First-principles data

compound, symmetry, system, theory, remark, axial ¹⁸¹Ta hyperfine coupling b (A∥ = a + 2b) [MHz]
ordered Hf0.5Zr0.5O2, Pc, "tantalum-strontium pair (Ta_Hf–Sr_Hf), polar orthorhombic phase, Hf and Zr in alternate (001) planes, charge -2, spin 1/2, about C1 symmetry, nucleus: Ta with 7 O at 2.02 to 2.33 Å, part of the defect and with the most spin", r2SCAN on HSE06 geometries, "transition-metal guests' couplings missed their lab check; the orbital term is left out, and may be large; the isotropic part lacks core polarization; in a test radical the isotropic part was over 25% off the all-electron value", -60.7
monoclinic HfO2, -, "tantalum-barium pair (Ta_Hf–Ba_Hf), charge -2, spin 1/2, about C1 symmetry, nucleus: Ta with 7 O at 1.94 to 2.35 Å, part of the defect and with the most spin", DFT-HSE06, "transition-metal guests' couplings missed their lab check; the orbital term is left out, and may be large; the isotropic part lacks core polarization; in a test radical the isotropic part was over 25% off the all-electron value", -70.8